* SnTe5 (space group P2/m): r2SCAN+rVV10 density ρ 6.51 g/cm³, decomposition energy ΔEd (compound minus competing phases) 42 meV atom⁻¹, cohesive energy 2.72 eV atom⁻¹, DOS at the Fermi level 0.40 per eV per atom